First-principles data

GGA-PBEsol gives TiNbAlC (space group P-3m1) (+1.2% uniaxial strain along [1-100]) a total energy per atom referenced to zero strain of 1.757 meV per atom and a stress along the uniaxial loading direction (positive for tension) of 3.396 GPa.

r2SCAN meta-GGA predicts that ScBP$_{2}$ (space group #164) (at 5 GPa) has a DOS within ~0.2 eV of E$_{F}$ of 0.235 states/eV per atom.

GW (G₀W₀@PBE) gives B$_{3}$PAs$_{2}$ (space group #44) (+2.4% (100) biaxial strain, out-of-plane dimension fixed) a calculated bandgap of 1.69 eV.

MACE-MPA-0+D3(BJ) (machine-learned potential) predicts that Cu$_{3}$AgO$_{2}$ (space group #166) has a frequency of the lowest Γ-point optical mode (negative values denote imaginary frequencies) of 46.19 1/cm.